| Compound | Symmetry | Case | Theory | Remark | Result |
|---|---|---|---|---|---|
| I-covered (4.9 atoms/nm²), Al/Ir-terminated IrAl(110) surface with one H adatom added | - | slab cell with a surface area of 1.02 nm² | rev-vdW-DF2 | this method missed its lab check on clean surfaces | formation energy relative to H2(g) -0.32 eV; ΔE_ads relative to the clean surface (positive = weaker adsorption) 0.30 eV |
| reaction Co(iPr-amd)2(g) + 2 SiH4(g) → CoSi2(s) + 2 HiPr-amd(g) + 3 H2(g) | - | HiPr-amd: N,N'-diisopropylacetamidine, iPr-amd: N,N'-diisopropylacetamidinate | optB88-vdW//rev-vdW-DF2 | this method missed its lab check, putting depositions too far uphill | ZPE-uncorrected reaction energy (electronic energies only) -3.09 eV; reaction free energy at 200 °C with each gas at 1 bar -4.25 eV; reaction free energy at 300 °C with each gas at 1 bar -4.50 eV; reaction free energy at 400 °C with each gas at 1 bar -4.76 eV |
| Ni2Si | Pnma, No. 62 | free-standing (010) nanofilm (thickness 0.92 nm), thickness of 5 atomic planes | PBEsol on rescaled r2SCAN geometries | not checked against measurements | formation energy per atom relative to the parent bulk crystal at 0 K 0.328 eV per atom; surface excess energy based on nominal area at 0 K 2.29 J/m2 |
| the reaction NiCl2* → NiCl* + Cl* on Si-terminated NiSi2(111) precovered with 15.6 Si per nm² | - | 1.15 nm² cell | harmonic transition-state theory on optB88-vdW//rev-vdW-DF2 | the same calculation in rev-vdW-DF2 missed its lab check on clean surfaces' barriers; an adsorbed state may be short-lived | base-10 logarithm of the per-site reverse rate constant in s⁻¹ at 300 °C and unit coverages 8.8 |
| diamond cubic Si | - | nearest-neighbor Se_Si–Ga_Si pair, lowest formation energy configuration for each q | hybrid DFT (HSE06) | - | (+/0) thermodynamic transition level above the valence band edge 0.95 eV; rate of change with pressure of E_T − E_V for the (+1/0) level -6 meV/GPa; d[E_C − ε(+1/0)]/dP -12 meV/GPa |
| TiO2-terminated (001) surface of tetragonal SrTiO3, bare before adsorbing 9.9 HCl per nm² | - | 1.21 nm² slab cell | r2SCAN+rVV10 | a rebuilt layer, which a real surface needn't reach; from a provisional projection | back-bond strength as mean ICOHP before modification, Ti–O bonds that stay intact at surface Ti bonding to 1 added Cl -4.84 eV; avg. ICOHP (Ti–O back bonds, intact), after modification, surface Ti bound to 1 added Cl -4.41 eV |
| one Ne atom on free-standing monolayer 1H-MoS2 with two neighbouring S vacancies in the upper face | - | - | transition-state theory on rev-vdW-DF2 on r2SCAN+rVV10 geometries | not checked against measurements; bonds of the sheet break open; new bonds form within the sheet; rough, by a factor of ten or more; no tunnelling | log₁₀ of the per-pore translocation rate in s⁻¹ from gas at 25 °C and 1 bar -116.3; log₁₀ of the per-pore translocation rate in s⁻¹ from gas at 400 °C and 1 bar -48.1 |
| AlNi3 | Pm-3m, No. 221 | L12-ordered, fully relaxed [110] tensile test | DFT-PBEsol | - | total magnetisation of a 4-atom cell strained 0% in tension 0.72 Bohr magnetons; total magnetisation of a 4-atom cell strained 1% in tension 0.72 Bohr magnetons; total magnetisation of a 4-atom cell strained 2.5% in tension 0.71 Bohr magnetons; total magnetisation of a 4-atom cell strained 5% in tension 0.62 Bohr magnetons; total magnetisation of a 4-atom cell strained 6.2% in tension 0.54 Bohr magnetons; total magnetisation of a 4-atom cell strained 7.5% in tension 0.39 Bohr magnetons |
| a-In–Ga–Zn–O with cation ratio In:Ga:Zn = 1:1:2 | - | O atom (bonded to 1 In, 1 Ga and 1 Zn; 3.44 Å from the defect) at an O vacancy (charge +2; the missing O was bonded to 1 Ga and 2 Zn; nearest metals Zn at 2.4 Å, Zn at 2.5 Å, Ga at 3.0 Å, Zn at 3.1 Å and Ga at 3.3 Å) | LAK on r2SCAN geometries | such values missed their lab check; a learned potential made the glass | C_Q(¹⁷O) 5.48 MHz |
| monoclinic HfO2 | P2_1/c, No. 14 | Fe_i defect, M_tot = 4 μ_B at q = +2, M_tot = 3 μ_B at q = +1 | DFT (r2SCAN) | the spin is unsure; a lower electronic state was found; the host also self-traps holes; such values missed their lab check | emission bandwidth at 0 K for hole capture by a center of charge +1 0.49 eV |
| the gas-phase abstraction Ru(dmbd)(CO)3 + F → Ru(CH3C(CH2)C(CH2)CH2)(CO)3 + HF | - | dmbd: 2,3-dimethylbutadiene | r2SCAN-D4//ωB97X-D3(BJ) | the same calculation in ωB97M-V missed its lab check on transition metals' reaction enthalpies | enthalpy change of the reaction at 298 K -187.7 kJ mol⁻¹ |
| clean β-Ga2O3(010) surface | - | surface O atom (bonded to Ga, and to Si of the adsorbate; 0.5 Å above the adsorbate-free surface's top heavy atom) beside reacted SiH2I2 (split into SiH2 (on O) and 2 × I (on Ga)), at a coverage of 0.73/nm² | PBEsol ΔSCF on r2SCAN+rVV10 geometries | its lab check passed, but had no case like this; the surface is metastable, as it has a lower form; other products may be lower | O 1s BE (vs. E_vac of the adsorbate-free surface, one-point calibration to experiment) 537.33 eV; O 1s core-level shift with respect to the substrate line 0.91 eV |
| gaseous V(NEtMe) | - | name: (ethylmethylamido)vanadium | G0W0@ωB97X-D3(BJ)//ωB97X-D3(BJ) | not checked against measurements | negative of the energy of occupied level 13 relative to vacuum, counted from the highest, degenerate levels grouped 19.1 eV; negative of the energy of occupied level 14 relative to vacuum, counted from the highest, degenerate levels grouped 21.1 eV; negative of the energy of occupied level 15 relative to vacuum, counted from the highest, degenerate levels grouped 23.8 eV; negative of the energy of occupied level 16 relative to vacuum, counted from the highest, degenerate levels grouped 26.9 eV |
| gas-phase reaction MoO2(acac)2 + SiH3NHSiH3 → MoO(N(SiH3)2)(acac)2(OH) | - | second reactant: a molecular model of an imide bridge; surface modeled: silicon nitride; acac: acetylacetonate | ωB97X-D3(BJ) | - | activation entropy at 298 K and 1 bar relative to the separated reactants on the singlet surface -208.7 J/(mol K); vibrational zero-point component of Δ‡H on the singlet PES referenced to the separated reactants -3.7 kJ mol⁻¹ |
| amorphous phase of Y2O3 | - | one triplet O2 molecule | r2SCAN+rVV10 | not checked against measurements; a learned potential made the glass; the search can miss sites where the gas takes an electron or reacts; for the intact gas, which may also react with the glass; may be too low, as a cell with no path isn't counted; in some cells the gas reacts beyond the saddle, or the gas is partly an ion, which semilocal DFT favours, or some of the gas's spin passes to the glass, or a lower path may be missing, or the top is approximate, as no saddle converged, or counted from a lower form of the glass, or one of the path's saddles is unconfirmed, so the barrier may be too low, or the barrier is only a lower bound for its path | median permeation activation energy E_P (3 cells, maximum along the most favorable pathway through the glass, measured from the free gas) 2.50 eV; gas permeation activation barrier with zero-point vibrational energy (free gas to the highest point on the easiest path through the amorphous matrix, median for 3 cells) 2.56 eV |
| interstitial hydrogen near the interface between GeO2 and Ge(001) | - | 0.1 Å into the Ge from interface 2, bonded to 1 O at charge +1, bonded to 1 O at charge -1 | hybrid DFT (HSE06) | one site in one model; the H stays a proton, with its electrons on the stack's own atoms; this method missed its lab check | isotropic Ge-73 hyperfine coupling constant of the atom with the largest spin density, charge state 0 -179.5 MHz |